DFT results

HSE06 run on Li1 O8 (space group F222) finished: calculated electronic band gap = 0.00 eV
TM run on TiGeAs (space group I4mm) finished: atomic volume = 15.6 Å3/atom